Al3LiTi2 (Cmmm, #65)
functional: PET-OMat-S (machine-learned potential)
isotropic shear modulus μ (Hill approximation): 55.15 GPa
Hill-averaged Young's modulus: 136.4 GPa
ν (Hill average): 0.236
longitudinal acoustic velocity (polycrystalline average): 7.083 km s⁻¹
vt (polycrystal): 4.162 km s⁻¹
elastic Debye temperature θD: 545.5 K

CaO2 (Immm)
functional: DFT-PBEsol
isotropic shear modulus μ (Hill approximation): 43.33 GPa
Hill-averaged Young's modulus: 113.9 GPa
ν (Hill average): 0.314
longitudinal acoustic velocity (polycrystalline average): 7.097 km s⁻¹
vt (polycrystal): 3.694 km s⁻¹

MgAs2O4 (C2/m, #12)
functional: MACE-MPA-0 (machine-learned potential)
isotropic shear modulus μ (Hill approximation): 21.82 GPa
Hill-averaged Young's modulus: 52.69 GPa
highest phonon frequency at q = 0 for the cell used in the calculation: 698.6 1/cm
ν (Hill average): 0.207
longitudinal acoustic velocity (polycrystalline average): 4.034 km s⁻¹
vt (polycrystal): 2.452 km s⁻¹

AgAu3Ti2 (P4mm, #99)
functional: PET-OMat-S (machine-learned potential)
isotropic shear modulus μ (Hill approximation): 34.16 GPa
Hill-averaged Young's modulus: 94.70 GPa
second-order elastic constant C11: 152.3 GPa
second-order elastic constant C12: 148.5 GPa
second-order elastic constant C13: 101.3 GPa
second-order elastic constant C33: 247.9 GPa

RhVGe (F-43m, #216)
functional: PET-OMat-S (machine-learned potential)
isotropic shear modulus μ (Hill approximation): 63.54 GPa
Hill-averaged Young's modulus: 169.2 GPa
second-order elastic constant C11: 229.2 GPa
second-order elastic constant C12: 136.3 GPa
second-order elastic constant C44: 78.37 GPa
ν (Hill average): 0.331

SnMgSeO6 (P312, #149)
functional: SevenNet-0+D3(BJ) (machine-learned potential)
isotropic shear modulus μ (Hill approximation): 62.76 GPa
Hill-averaged Young's modulus: 161.7 GPa
second-order elastic constant C11: 273.4 GPa
second-order elastic constant C12: 130.3 GPa
second-order elastic constant C13: 63.24 GPa
second-order elastic constant C33: 156.1 GPa

AlCu2Ni (P4/mmm, #123)
functional: EAM (force field)
isotropic shear modulus μ (Hill approximation): 20.41 GPa
Hill-averaged Young's modulus: 56.19 GPa
second-order elastic constant C11: 87.35 GPa
second-order elastic constant C12: 68.92 GPa
second-order elastic constant C13: 71.46 GPa
second-order elastic constant C33: 85.19 GPa

Ir2Bi2SeS (P21)
functional: DFT-PBEsol
isotropic shear modulus μ (Hill approximation): 75.43 GPa
Hill-averaged Young's modulus: 191.8 GPa
highest phonon frequency at q = 0 for the cell used in the calculation: 311.5 1/cm
energy of mixing ΔE_mix (reference states: IrBiSe and IrBiS, both in space group P213): 10.27 meV atom⁻¹
ν (Hill average): 0.272
longitudinal acoustic velocity (polycrystalline average): 4.367 km s⁻¹

ordered Rb2S0.5Se0.5 (P4/mmm, #123)
functional: PET-MAD-S 1.6 (machine-learned potential)
isotropic shear modulus μ (Hill approximation): 7.21 GPa
Hill-averaged Young's modulus: 18.83 GPa
second-order elastic constant C11: 25.64 GPa
second-order elastic constant C12: 12.70 GPa
second-order elastic constant C13: 9.89 GPa
second-order elastic constant C33: 28.71 GPa

HfTiSi (Ima2)
functional: PET-OMat-S (machine-learned potential)
isotropic shear modulus μ (Hill approximation): 92.29 GPa
Hill-averaged Young's modulus: 225.7 GPa
ν (Hill average): 0.223
longitudinal acoustic velocity (polycrystalline average): 5.636 km s⁻¹
vt (polycrystal): 3.366 km s⁻¹
elastic Debye temperature θD: 428.9 K

Al2NaKSi2 (P4mm, #99)
functional: PET-OMat-S (machine-learned potential)
isotropic shear modulus μ (Hill approximation): 11.37 GPa
Hill-averaged Young's modulus: 29.94 GPa
second-order elastic constant C11: 72.87 GPa
second-order elastic constant C12: 26.04 GPa
second-order elastic constant C13: 15.07 GPa
second-order elastic constant C33: 25.41 GPa

KYTe2 (R-3m)
functional: PET-OMAD-S (machine-learned potential)
isotropic shear modulus μ (Hill approximation): 17.87 GPa
Hill-averaged Young's modulus: 44.48 GPa
highest phonon frequency at q = 0 for the cell used in the calculation: 182.6 1/cm
ν (Hill average): 0.244
longitudinal acoustic velocity (polycrystalline average): 3.369 km s⁻¹
vt (polycrystal): 1.959 km s⁻¹

Ta4TiZr3Si4 (Amm2, #38)
functional: PET-OMAD-S (machine-learned potential)
isotropic shear modulus μ (Hill approximation): 51.49 GPa
Hill-averaged Young's modulus: 138.9 GPa
highest phonon frequency at q = 0 for the cell used in the calculation: 363.9 1/cm
ν (Hill average): 0.348
longitudinal acoustic velocity (polycrystalline average): 4.907 km s⁻¹
vt (polycrystal): 2.367 km s⁻¹

DyCa2O3 (P-3m1, #164)
functional: MACE-MPA-0 (machine-learned potential)
isotropic shear modulus μ (Hill approximation): 69.58 GPa
Hill-averaged Young's modulus: 171.4 GPa
second-order elastic constant C11: 190.1 GPa
second-order elastic constant C12: 48.37 GPa
second-order elastic constant C13: 63.65 GPa
second-order elastic constant C33: 233.5 GPa

Hg5S2SeTe2 (R3m, #160)
functional: Stillinger-Weber (force field)
isotropic shear modulus μ (Hill approximation): 16.37 GPa
Hill-averaged Young's modulus: 44.33 GPa
second-order elastic constant C11: 69.97 GPa
second-order elastic constant C12: 40.00 GPa
second-order elastic constant C13: 38.49 GPa
second-order elastic constant C33: 82.43 GPa

Ta3Rh5 (Cmmm)
functional: MACE-MPA-0 (machine-learned potential)
isotropic shear modulus μ (Hill approximation): 87.23 GPa
Hill-averaged Young's modulus: 233.5 GPa
ν (Hill average): 0.339
longitudinal acoustic velocity (polycrystalline average): 5.018 km s⁻¹
vt (polycrystal): 2.479 km s⁻¹
elastic Debye temperature θD: 332.6 K

TaTiGe (I4/mmm)
functional: SevenNet-l3i5 (machine-learned potential)
isotropic shear modulus μ (Hill approximation): 63.26 GPa
Hill-averaged Young's modulus: 170.7 GPa
second-order elastic constant C11: 217.2 GPa
second-order elastic constant C12: 166.0 GPa
second-order elastic constant C13: 157.7 GPa
second-order elastic constant C33: 322.6 GPa

AuAgK2Te2 (P-6m2, #187)
functional: DFT-HSE06
isotropic shear modulus μ (Hill approximation): 15.21 GPa
Hill-averaged Young's modulus: 38.46 GPa
second-order elastic constant C11: 79.05 GPa
second-order elastic constant C12: 37.39 GPa
second-order elastic constant C13: 9.07 GPa
second-order elastic constant C33: 25.95 GPa

Cs2SnTeO6 (R3)
functional: DFT-PBEsol
isotropic shear modulus μ (Hill approximation): 19.40 GPa
Hill-averaged Young's modulus: 48.18 GPa
second-order elastic constant C11: 132.6 GPa
second-order elastic constant C12: 65.08 GPa
second-order elastic constant C13: 18.66 GPa

AgSc2F8 (C2/m, #12)
functional: PET-MAD-S 1.6 (machine-learned potential)
isotropic shear modulus μ (Hill approximation): 37.05 GPa
Hill-averaged Young's modulus: 95.78 GPa
ν (Hill average): 0.293
longitudinal acoustic velocity (polycrystalline average): 5.508 km s⁻¹
vt (polycrystal): 2.982 km s⁻¹
elastic Debye temperature θD: 424.9 K

Ga2Ni2Ge (P-3m1, #164)
functional: SevenNet-0 (machine-learned potential)
isotropic shear modulus μ (Hill approximation): 29.83 GPa
Hill-averaged Young's modulus: 82.99 GPa
second-order elastic constant C11: 164.3 GPa
second-order elastic constant C12: 109.6 GPa
second-order elastic constant C13: 101.5 GPa
second-order elastic constant C33: 189.9 GPa

Al4SeS3H4 (P1, #1)
functional: HSE06+D3(BJ)
isotropic shear modulus μ (Hill approximation): 12.72 GPa
Hill-averaged Young's modulus: 31.21 GPa
highest phonon frequency at q = 0 for the cell used in the calculation: 4313 1/cm
ν (Hill average): 0.227

CdIn2SnO6 (R3)
functional: SevenNet-0 (machine-learned potential)
isotropic shear modulus μ (Hill approximation): 46.98 GPa
Hill-averaged Young's modulus: 127.0 GPa
second-order elastic constant C11: 235.3 GPa
second-order elastic constant C12: 134.8 GPa
second-order elastic constant C13: 98.66 GPa
second-order elastic constant C33: 176.9 GPa

Co4RhTa (F-43m, #216)
functional: PET-OMat-S (machine-learned potential)
isotropic shear modulus μ (Hill approximation): 82.59 GPa
Hill-averaged Young's modulus: 218.4 GPa
second-order elastic constant C11: 312.1 GPa
second-order elastic constant C12: 151.2 GPa
second-order elastic constant C44: 84.08 GPa
ν (Hill average): 0.322

RbK2LaI6 (R3)
functional: MACE-MPA-0 (machine-learned potential)
isotropic shear modulus μ (Hill approximation): 2.48 GPa
Hill-averaged Young's modulus: 6.81 GPa
second-order elastic constant C11: 13.52 GPa
second-order elastic constant C12: 9.94 GPa
second-order elastic constant C13: 6.90 GPa
second-order elastic constant C33: 9.63 GPa

BiZnNa (P63mc, #186)
functional: PET-OMat-S (machine-learned potential)
isotropic shear modulus μ (Hill approximation): 18.07 GPa
Hill-averaged Young's modulus: 45.70 GPa
second-order elastic constant C11: 58.76 GPa
second-order elastic constant C12: 26.49 GPa
second-order elastic constant C13: 18.79 GPa
second-order elastic constant C33: 48.32 GPa

Rh7V (Fm-3m, #225)
functional: GFN1-xTB (tight binding)
isotropic shear modulus μ (Hill approximation): 123.2 GPa
Hill-averaged Young's modulus: 305.2 GPa
second-order elastic constant C11: 326.2 GPa
second-order elastic constant C12: 128.9 GPa
second-order elastic constant C44: 143.0 GPa
ν (Hill average): 0.239

BaSrMg4As4 (C2/m)
functional: DFT (LDA)
isotropic shear modulus μ (Hill approximation): 38.00 GPa
Hill-averaged Young's modulus: 92.27 GPa
highest phonon frequency at q = 0 for the cell used in the calculation: 309.1 1/cm
ν (Hill average): 0.214
longitudinal acoustic velocity (polycrystalline average): 5.005 km s⁻¹
vt (polycrystal): 3.019 km s⁻¹

Li2RbF3 (I4/mmm, #139)
functional: DFT-PBEsol
isotropic shear modulus μ (Hill approximation): 17.31 GPa
Hill-averaged Young's modulus: 46.43 GPa
second-order elastic constant C11: 75.99 GPa
second-order elastic constant C12: 73.62 GPa
second-order elastic constant C13: 15.27 GPa

RhMoZrHf (P4mm, #99)
functional: SevenNet-0 (machine-learned potential)
isotropic shear modulus μ (Hill approximation): 25.12 GPa
Hill-averaged Young's modulus: 71.85 GPa
second-order elastic constant C11: 215.9 GPa
second-order elastic constant C12: 157.5 GPa
second-order elastic constant C13: 153.8 GPa
second-order elastic constant C33: 188.2 GPa

CsRbPdH4 (P-4n2)
functional: MACE-MPA-0 (machine-learned potential)
isotropic shear modulus μ (Hill approximation): 5.47 GPa
Hill-averaged Young's modulus: 14.69 GPa
highest phonon frequency at q = 0 for the cell used in the calculation: 1862 1/cm
energy of mixing ΔE_mix (reference states: Cs2PdH4 and Rb2PdH4, both in space group P42/mnm): 6.389 meV atom⁻¹
ν (Hill average): 0.344
longitudinal acoustic velocity (polycrystalline average): 2.614 km s⁻¹

Ta2Hf2C3 (I4/mmm, #139)
functional: SevenNet-0 (machine-learned potential)
isotropic shear modulus μ (Hill approximation): 93.70 GPa
Hill-averaged Young's modulus: 249.7 GPa
second-order elastic constant C11: 482.0 GPa
second-order elastic constant C12: 133.6 GPa
second-order elastic constant C13: 148.8 GPa
second-order elastic constant C33: 409.1 GPa